{"compound": "chromic chloride", "system": "nanosheet", "method": "DFT-PBE", "conduction band minimum below the vacuum level [eV]": 4.9}
{"compound": "rhombohedral Ca1 Pb1 Te2 (11-20)", "space_group": "R-3m, no. 166", "system": "6.8 Å thick film", "method": "DFT-PBEsol", "conduction band minimum below the vacuum level [eV]": 3.7}
{"compound": "orthorhombic Ge1 O4 Si1 (100)", "space_group": "Cmmm, no. 65", "system": "12.1 Å thick film", "method": "HSE06@PBE", "conduction band minimum below the vacuum level [eV]": 4.7}
{"compound": "rhombohedral diindium trioxide (0001)", "system": "4.9 Å thick film", "method": "DFT-PBEsol", "conduction band minimum below the vacuum level [eV]": 4.4, "measured": "In2O3 (Ia-3): electron affinity 4.5 eV"}
{"compound": "cassiterite (tin(IV) oxide)", "system": "(001) surface plane, 9.6 Å thick film", "method": "PBE+D3", "conduction band minimum below the vacuum level [eV]": 6.2, "measured": "SnO2 (P42/mnm): electron affinity 4.8 eV"}
{"compound": "rhombohedral zinc silicon nitride (11-20)", "space_group": "R3m, no. 160", "system": "9.2 Å thick film", "method": "DFT-PBEsol", "conduction band minimum below the vacuum level [eV]": 4.3}
{"compound": "orthorhombic In2 S1 Se1 (100)", "space_group": "Pmn21, no. 31", "system": "6.1 Å thick film", "method": "PBE0@PBE", "remark": "doubtful: the step to a band edge, which was taken from another method's bands, may not hold here", "conduction band minimum below the vacuum level [eV]": 4.2}
{"compound": "tetragonal Br1 Cl1 Na2 (110)", "space_group": "P4/mmm, no. 123", "system": "14.4 Å thick film", "method": "PBE+D3(BJ)", "conduction band minimum below the vacuum level [eV]": 1.9}
{"compound": "orthorhombic As2 Ga3 P1 (010)", "space_group": "Imm2, no. 44", "system": "6.0 Å thick film", "method": "DFT-PBE", "conduction band minimum below the vacuum level [eV]": 4.7}
{"compound": "trigonal Al2 As2 Ga1 Sb1 (11-20)", "space_group": "P3m1, no. 156", "system": "4.2 Å thick film", "method": "rev-vdW-DF2", "conduction band minimum below the vacuum level [eV]": 3.8}
{"compound": "HgZnO2", "space_group": "P3m1", "system": "(11-20) surface, 3.4 Å film", "method": "r²SCAN+D4", "remark": "doubtful", "conduction band minimum below the vacuum level [eV]": 4.0}
{"compound": "SnGe2Te3", "space_group": "Cm", "system": "(010) surface, 4.2 Å film", "method": "DFT-PBE", "conduction band minimum below the vacuum level [eV]": 4.0}
{"compound": "tetragonal Ba2 Hf1 O4 (001)", "space_group": "I4/mmm, no. 139", "system": "20.4 Å thick film", "method": "HSE06@PBE", "conduction band minimum below the vacuum level [eV]": 0.8}
{"compound": "romarchite (tin(II) oxide)", "system": "nanosheet, 3 layers thick", "method": "PBE+D3(BJ)", "conduction band minimum below the vacuum level [eV]": 3.8, "measured": "SnO (P4/nmm): electron affinity 3.8 eV (printed film about 4 nm thick, UPS)"}
{"compound": "chalcopyrite MgSnAs2 (110)", "system": "6.5 Å thick film", "method": "DFT-PBE", "conduction band minimum below the vacuum level [eV]": 4.6}
{"compound": "trigonal Hf1 S1 Se1", "space_group": "P3m1, no. 156", "system": "nanosheet, 4 layers thick", "method": "DFT-PBE", "remark": "doubtful", "conduction band minimum below the vacuum level [eV]": 5.2}
{"compound": "tetragonal Li1 N2 P1 (110)", "space_group": "I-42d, no. 122", "system": "9.7 Å thick film", "method": "DFT-PBE", "conduction band minimum below the vacuum level [eV]": 3.2}
{"compound": "Ga4TeSe3", "space_group": "P2/m", "system": "sheet, 2 layers", "method": "DFT (r2SCAN)", "conduction band minimum below the vacuum level [eV]": 4.1}
{"compound": "orthorhombic gold sesquioxide (010)", "space_group": "Fdd2, no. 43", "system": "12.8 Å thick film", "method": "DFT (r2SCAN)", "conduction band minimum below the vacuum level [eV]": 6.3}
{"compound": "indium mononitride (10-10)", "system": "15.3 Å thick film", "method": "DFT-PBEsol", "conduction band minimum below the vacuum level [eV]": 5.0, "measured": "InN (P63mc): electron affinity 5.8 eV (approximate)"}
{"compound": "trigonal lanthanum yttriate (11-20)", "space_group": "P3m1, no. 156", "system": "3.8 Å thick film", "method": "HSE06@PBE", "conduction band minimum below the vacuum level [eV]": 1.3}
{"compound": "2H-carborundum (11-20)", "space_group": "P63mc, no. 186", "system": "slab thickness 12.3 Å, H-passivated", "method": "DFT (LDA)", "conduction band minimum below the vacuum level [eV]": 2.6}
{"compound": "hexagonal Ga1 In1 Se2", "space_group": "P63mc, no. 186", "system": "nanosheet, thickness 1 layer", "method": "DFT (LDA)", "remark": "doubtful", "conduction band minimum below the vacuum level [eV]": 4.6}
{"compound": "rhombohedral Al3 Ga1 O6 (11-20)", "space_group": "R-3, no. 148", "system": "9.7 Å thick film", "method": "PBE0@PBE", "conduction band minimum below the vacuum level [eV]": 3.4}
{"compound": "Al4 S1 Se1 Te2", "system": "nanosheet", "method": "DFT-PBEsol", "remark": "doubtful", "conduction band minimum below the vacuum level [eV]": 3.8}
{"compound": "rhombohedral Cd1 Pb4 S1 Te4 (11-20)", "space_group": "R3m, no. 160", "system": "6.6 Å thick film", "method": "DFT (LDA)", "conduction band minimum below the vacuum level [eV]": 4.5}
{"compound": "orthorhombic hafnium titanate (100)", "space_group": "Pmn21, no. 31", "system": "7.8 Å thick film", "method": "DFT-PBEsol", "conduction band minimum below the vacuum level [eV]": 3.5}
{"compound": "rhombohedral cadmium metagermanate (11-20)", "space_group": "R-3c, no. 167", "system": "10.6 Å thick film", "method": "rev-vdW-DF2", "remark": "doubtful: the cells may differ in a second way, such as a distortion that only some of them made, so their differences needn't come from the stated change", "conduction band minimum below the vacuum level [eV]": 5.3}
{"compound": "monoclinic Bi4 Se3 Te3", "space_group": "P2/m, no. 10", "system": "nanosheet, 2 layers thick", "method": "PBE+D4", "conduction band minimum below the vacuum level [eV]": 4.7}
{"compound": "rhombohedral lithium gallium ditelluride (11-20)", "space_group": "R3m, no. 160", "system": "19.8 Å thick film", "method": "DFT (LDA)", "conduction band minimum below the vacuum level [eV]": 5.1}
{"compound": "rhombohedral Al4 Ga1 P5 (11-20)", "space_group": "R3m, no. 160", "system": "3.9 Å thick film", "method": "PBEsol+D3", "conduction band minimum below the vacuum level [eV]": 3.7}
{"compound": "Li4Cl3Br", "space_group": "R-3m", "system": "(11-20) surface, 7.4 Å film", "method": "DFT-PBEsol", "conduction band minimum below the vacuum level [eV]": 1.4}